Computed values

[r2SCAN+SOC] W6AlSi (space group Pm-3): electronic density of states near the Fermi level (within about 0.2 eV) = 0.434 states/eV per atom
[r2SCAN] NbW2AlN4 (space group P3m1): electronic density of states near the Fermi level (within about 0.2 eV) = 0.381 states/eV per atom
[HSE06] ordered TiTa0.5Nb0.5C2 (space group P4mm): electronic density of states near the Fermi level (within about 0.2 eV) = 0.201 states/eV per atom
[PBEsol] Hf2B3C (space group Imm2): electronic density of states near the Fermi level (within about 0.2 eV) = 0.284 states/eV per atom, G_H = 193.8 GPa, Hill Young's modulus E_H = 468.4 GPa, ν_VRH = 0.208, v_L (polycrystal) = 6.679 km/s, aggregate shear-wave velocity V_S = 4.055 km/s
[HSE06+D3(BJ)] ordered Hf0.5Ti0.5SeTe (space group P2/m): electronic density of states near the Fermi level (within about 0.2 eV) = 0.150 states/eV per atom, G_H = 28.40 GPa, Hill Young's modulus E_H = 68.08 GPa, ν_VRH = 0.199
[SCAN] L12 PtNi3, -1% biaxial strain in the (110) plane: electronic density of states near the Fermi level (within about 0.2 eV) = 0.756 states/eV per atom, average Fermi velocity = 3.810 10⁵ m/s, degree of spin polarisation around E_F = -55.74 %, highest spin magnetic moment among all atomic sites = 0.961 Bohr magnetons
[PBEsol] Pt3Al (space group Pm-3m), -2.4% biaxial strain in the (001) plane: electronic density of states near the Fermi level (within about 0.2 eV) = 0.638 states/eV per atom, average Fermi velocity = 3.948 10⁵ m/s, direction-averaged in-plane stress σ_ip (positive for tension) = -10.28 GPa
[LDA] antiperovskite Mn3HgN (space group Pm-3m) (remark: not the ground state): electronic density of states near the Fermi level (within about 0.2 eV) = 1.133 states/eV per atom, degree of spin polarisation around E_F = -15.79 %, highest spin magnetic moment among all atomic sites = 1.275 Bohr magnetons
[r2SCAN] AlSi (space group P2_1/m): electronic density of states near the Fermi level (within about 0.2 eV) = 0.302 states/eV per atom, average Fermi velocity = 11.89 10⁵ m/s, unscreened plasma energy averaged over polarisation directions = 9.136 eV, direction-averaged ρλ = 8.286 10⁻¹⁶ Ω m²
[PBEsol+SOC] HfRuPdGa (space group I-4m2): electronic density of states near the Fermi level (within about 0.2 eV) = 0.284 states/eV per atom, average Fermi velocity = 6.493 10⁵ m/s
[optB86b-vdW] Ta2Pb2CGe3 (space group Pmm2): electronic density of states near the Fermi level (within about 0.2 eV) = 0.463 states/eV per atom
[r2SCAN+SOC] B2 TiRu (space group Pm-3m), -4.5% uniaxial strain along [111], other dimensions held: electronic density of states near the Fermi level (within about 0.2 eV) = 0.226 states/eV per atom, average Fermi velocity = 7.824 10⁵ m/s, E(ε) − E(0) = 36.04 meV per atom, applied uniaxial stress (σ > 0 for tension) = -18.82 GPa
[AM05] IrZnCuGa (space group F-43m): electronic density of states near the Fermi level (within about 0.2 eV) = 0.392 states/eV per atom, average Fermi velocity = 8.010 10⁵ m/s
[optB88-vdW] Y2SiSe (space group R-3m): electronic density of states near the Fermi level (within about 0.2 eV) = 0.229 states/eV per atom, average Fermi velocity = 4.636 10⁵ m/s
[AM05] Ti4TaCu3 (space group P4/mmm): electronic density of states near the Fermi level (within about 0.2 eV) = 1.287 states/eV per atom
[PBEsol] NiRh2Al3 (space group P-3m1): electronic density of states near the Fermi level (within about 0.2 eV) = 0.624 states/eV per atom, unscreened plasma energy averaged over polarisation directions = 5.372 eV, bare in-plane plasma frequency ω_p,ab = 5.410 eV, Drude ħω_p (c-axis component) = 5.296 eV, direction-averaged ρλ = 9.361 10⁻¹⁶ Ω m², resistivity–mean free path product in the basal plane = 9.321 10⁻¹⁶ Ω m²
[AM05] Mo3WN4 (space group P-6m2), +1.6% uniaxial strain along [11-20], other dimensions held: electronic density of states near the Fermi level (within about 0.2 eV) = 0.530 states/eV per atom
[HSE06] MnMo4 (space group R-3m) (remark: not the ground state): electronic density of states near the Fermi level (within about 0.2 eV) = 0.686 states/eV per atom, degree of spin polarisation around E_F = -9.09 %, highest spin magnetic moment among all atomic sites = 4.089 Bohr magnetons
[PBEsol] Co3Al2Ge2 (space group Immm), +1% biaxial strain in the (100) plane: electronic density of states near the Fermi level (within about 0.2 eV) = 0.457 states/eV per atom, E(ε) − E(0) = 2.141 meV per atom, direction-averaged in-plane stress σ_ip (positive for tension) = 2.812 GPa
[r2SCAN] gamma-TiCu (space group P4/nmm): electronic density of states near the Fermi level (within about 0.2 eV) = 0.581 states/eV per atom, average Fermi velocity = 3.929 10⁵ m/s
[HSE06] SrNiSnGe2 (space group I4mm): electronic density of states near the Fermi level (within about 0.2 eV) = 0.301 states/eV per atom
[SOGGA] RuTi3CN (space group Amm2), on the lattice of HfTi3CN: electronic density of states near the Fermi level (within about 0.2 eV) = 0.733 states/eV per atom
[HSE06] BaAgGe3 (space group I4mm): electronic density of states near the Fermi level (within about 0.2 eV) = 0.181 states/eV per atom
[r2SCAN] MgHf2Ir3 (space group P4/mmm), on the lattice of MgNb2Ir3: electronic density of states near the Fermi level (within about 0.2 eV) = 0.436 states/eV per atom, unscreened plasma energy averaged over polarisation directions = 6.336 eV, bare in-plane plasma frequency ω_p,ab = 5.954 eV, Drude ħω_p (c-axis component) = 7.038 eV, direction-averaged ρλ = 9.822 10⁻¹⁶ Ω m², resistivity–mean free path product in the basal plane = 10.65 10⁻¹⁶ Ω m²
[PBEsol] LaScIn (space group P4/nmm): electronic density of states near the Fermi level (within about 0.2 eV) = 1.698 states/eV per atom, G_H = 7.93 GPa, Hill Young's modulus E_H = 22.64 GPa, stiffness matrix element C11 = 64.60 GPa, stiffness matrix element C12 = 38.72 GPa, stiffness matrix element C13 = 49.00 GPa
[PBEsol] Ti2Ga (space group P-62m): electronic density of states near the Fermi level (within about 0.2 eV) = 0.784 states/eV per atom, unscreened plasma energy averaged over polarisation directions = 2.592 eV, bare in-plane plasma frequency ω_p,ab = 2.736 eV, Drude ħω_p (c-axis component) = 2.277 eV, direction-averaged ρλ = 19.80 10⁻¹⁶ Ω m², resistivity–mean free path product in the basal plane = 19.89 10⁻¹⁶ Ω m²
[BLYP] ScCu4In (space group F-43m): electronic density of states near the Fermi level (within about 0.2 eV) = 0.146 states/eV per atom
[r2SCAN] ZrCu2In (space group Pmmm): electronic density of states near the Fermi level (within about 0.2 eV) = 0.530 states/eV per atom, average Fermi velocity = 5.977 10⁵ m/s, unscreened plasma energy averaged over polarisation directions = 5.901 eV, direction-averaged ρλ = 9.608 10⁻¹⁶ Ω m²
[HSE06] ordered Sr0.5Ca0.5Au (space group Amm2): electronic density of states near the Fermi level (within about 0.2 eV) = 0.505 states/eV per atom, average Fermi velocity = 5.352 10⁵ m/s
[HSE06] NbIr (space group P4/mmm): electronic density of states near the Fermi level (within about 0.2 eV) = 0.676 states/eV per atom, average Fermi velocity = 7.222 10⁵ m/s
[r2SCAN-L] TiCuGe (space group P-62m): electronic density of states near the Fermi level (within about 0.2 eV) = 0.866 states/eV per atom
[r2SCAN] Sc3Se2P2 (space group C2/m): electronic density of states near the Fermi level (within about 0.2 eV) = 0.381 states/eV per atom